compound	space group	case	functional	remark	result
CaAg	No. 63	(111) top surface, current along [1-10], single crystal with fully diffuse surfaces	r2SCAN + a Boltzmann size-effect model	not checked against measurements; its bulk resistivity comes from a calculation that missed its lab check	square-wire resistivity at 295 K (5 nm wide) 50.9 μΩ cm; square-wire resistivity at 295 K (10 nm wide) 32.7 μΩ cm; square-wire resistivity at 295 K (20 nm wide) 23.0 μΩ cm
half-Heusler MgNiSb	-	(110) top surface, current in that plane and perpendicular to [1-10], single crystal with fully diffuse surfaces	r2SCAN + a Boltzmann size-effect model	not checked against measurements; its bulk resistivity comes from a calculation that missed its lab check	square-wire resistivity at 295 K (5 nm wide) 26.6 μΩ cm; square-wire resistivity at 295 K (10 nm wide) 18.1 μΩ cm; square-wire resistivity at 295 K (20 nm wide) 13.4 μΩ cm
LuPdAl	No. 189	(11-20) top surface, current in that plane and perpendicular to [0001], single crystal with fully diffuse surfaces	PBEsol + a Boltzmann size-effect model	not checked against measurements; its bulk resistivity comes from a calculation that missed its lab check; the lattice has imaginary phonons at 295 K in one or more functionals	square-wire resistivity at 295 K (5 nm wide) 71.7 μΩ cm; square-wire resistivity at 295 K (10 nm wide) 54.8 μΩ cm; square-wire resistivity at 295 K (20 nm wide) 46.4 μΩ cm
orthorhombic Ni<sub>2</sub>Si	-	(101) top surface, current in that plane and perpendicular to [010], single crystal with fully diffuse surfaces	r2SCAN + a Boltzmann size-effect model	not checked against measurements; its bulk resistivity comes from a calculation that missed its lab check	square-wire resistivity at 295 K (5 nm wide) 44.5 μΩ cm; square-wire resistivity at 295 K (10 nm wide) 31.6 μΩ cm; square-wire resistivity at 295 K (20 nm wide) 25.2 μΩ cm
YAu2	I4/mmm	(110) top surface, current in that plane and perpendicular to [1-11], single crystal with fully diffuse surfaces	r2SCAN + a Boltzmann size-effect model	not checked against measurements; its bulk resistivity comes from a calculation that missed its lab check	square-wire resistivity at 295 K (5 nm wide) 48.3 μΩ cm; square-wire resistivity at 295 K (10 nm wide) 29.4 μΩ cm; square-wire resistivity at 295 K (20 nm wide) 19.9 μΩ cm
C49 HfSi2	Cmcm	(111) top surface, current along [10-1], single crystal with fully diffuse surfaces	r2SCAN + a Boltzmann size-effect model	not checked against measurements; its bulk resistivity comes from a calculation that missed its lab check	square-wire resistivity at 295 K (5 nm wide) 39.2 μΩ cm; square-wire resistivity at 295 K (10 nm wide) 26.0 μΩ cm; square-wire resistivity at 295 K (20 nm wide) 19.3 μΩ cm
Au<sub>3</sub>Cd	No. 221	averaged over orientations, single crystal with fully diffuse surfaces	RPBE + a Boltzmann size-effect model	not checked against measurements; its bulk resistivity comes from a calculation that missed its lab check	square-wire resistivity at 295 K (5 nm wide) 25.1 μΩ cm; square-wire resistivity at 295 K (10 nm wide) 16.0 μΩ cm; square-wire resistivity at 295 K (20 nm wide) 11.5 μΩ cm; square-wire resistivity at 295 K (50 nm wide) 8.80 μΩ cm
beta-WB	Cmcm	(100) top surface, current in that plane and perpendicular to [001], single crystal with fully diffuse surfaces	r2SCAN + a Boltzmann size-effect model	not checked against measurements; its bulk resistivity comes from a calculation that missed its lab check	square-wire resistivity at 295 K (5 nm wide) 28.0 μΩ cm; square-wire resistivity at 295 K (10 nm wide) 19.8 μΩ cm; square-wire resistivity at 295 K (20 nm wide) 15.8 μΩ cm
CaZn2Al2	I4/mmm	(101) top surface, current in that plane and perpendicular to [010], single crystal with fully diffuse surfaces	r2SCAN + a Boltzmann size-effect model	not checked against measurements; its bulk resistivity comes from a calculation that missed its lab check	square-wire resistivity at 295 K (5 nm wide) 31.8 μΩ cm; square-wire resistivity at 295 K (10 nm wide) 21.0 μΩ cm; square-wire resistivity at 295 K (20 nm wide) 15.4 μΩ cm
Nb<sub>3</sub>Be<sub>2</sub>	No. 127	(101) top surface, current in that plane and perpendicular to [010], single crystal with fully diffuse surfaces	r2SCAN + a Boltzmann size-effect model	not checked against measurements; its bulk resistivity comes from a calculation that missed its lab check	square-wire resistivity at 295 K (5 nm wide) 66.2 μΩ cm; square-wire resistivity at 295 K (10 nm wide) 54.6 μΩ cm; square-wire resistivity at 295 K (20 nm wide) 49.1 μΩ cm
CaCu4In	F-43m	(111) top surface, current along [10-1], single crystal with fully diffuse surfaces	r2SCAN + a Boltzmann size-effect model	not checked against measurements; its bulk resistivity comes from a calculation that missed its lab check	square-wire resistivity at 295 K (5 nm wide) 37.5 μΩ cm; square-wire resistivity at 295 K (10 nm wide) 25.8 μΩ cm; square-wire resistivity at 295 K (20 nm wide) 19.9 μΩ cm
MgAu<sub>2</sub>Ga	No. 194	averaged over orientations, single crystal with fully diffuse surfaces	r2SCAN + a Boltzmann size-effect model	not checked against measurements; its bulk resistivity comes from a calculation that missed its lab check	square-wire resistivity at 295 K (5 nm wide) 45.1 μΩ cm; square-wire resistivity at 295 K (10 nm wide) 27.9 μΩ cm; square-wire resistivity at 295 K (20 nm wide) 19.1 μΩ cm; square-wire resistivity at 295 K (50 nm wide) 13.9 μΩ cm
Ta<sub>3</sub>Be<sub>2</sub>	No. 127	(110) top surface, current along [001], single crystal with fully diffuse surfaces	r2SCAN + a Boltzmann size-effect model	not checked against measurements; its bulk resistivity comes from a calculation that missed its lab check; the phonons aren't converged	square-wire resistivity at 295 K (5 nm wide) 31.1 μΩ cm; square-wire resistivity at 295 K (10 nm wide) 26.1 μΩ cm; square-wire resistivity at 295 K (20 nm wide) 23.6 μΩ cm
Ni<sub>5</sub>Al<sub>3</sub>	No. 65	(110) top surface, current along [001], single crystal with fully diffuse surfaces, with the a axis shorter than b	r2SCAN + a Boltzmann size-effect model	not checked against measurements; its bulk resistivity comes from a calculation that missed its lab check	square-wire resistivity at 295 K (5 nm wide) 29.6 μΩ cm; square-wire resistivity at 295 K (10 nm wide) 20.6 μΩ cm; square-wire resistivity at 295 K (20 nm wide) 15.7 μΩ cm
YNi<sub>2</sub>Ge<sub>2</sub>	No. 139	(111) top surface, current in that plane and perpendicular to [1-10], single crystal with fully diffuse surfaces	r2SCAN + a Boltzmann size-effect model	not checked against measurements; its bulk resistivity comes from a calculation that missed its lab check	square-wire resistivity at 295 K (5 nm wide) 31.9 μΩ cm; square-wire resistivity at 295 K (10 nm wide) 23.9 μΩ cm; square-wire resistivity at 295 K (20 nm wide) 19.9 μΩ cm
NiSi	No. 59	(110) top surface, current along [1-10], single crystal with fully diffuse surfaces, with the a axis shorter than b	r2SCAN + a Boltzmann size-effect model	not checked against measurements; its bulk resistivity comes from a calculation that missed its lab check	square-wire resistivity at 295 K (5 nm wide) 37.0 μΩ cm; square-wire resistivity at 295 K (10 nm wide) 24.3 μΩ cm; square-wire resistivity at 295 K (20 nm wide) 17.6 μΩ cm